LDA (VWN) predicts that rhombohedral intermetallic Ta2V3Mn in R-3m, no. 166 has a D(E) averaged from about 0.2 eV below to about 0.2 eV above EF of 0.485 states/eV per atom.
GAM gives rhombohedral InGa3PAs3 in R3m, no. 160 (+3% uniaxial strain along [1-100]) a volume of 25.7 A^3/atom.
DFT (PBEsol) gives cubic intermetallic ZrPtCuSn in F-43m, no. 216 a volume of 17.1 A^3/atom.
PBEsol+SOC predicts that hexagonal Pr2Cu2GeSn in P-6m2, no. 187 has a total magnetic moment per atom of 0.69 μB per atom.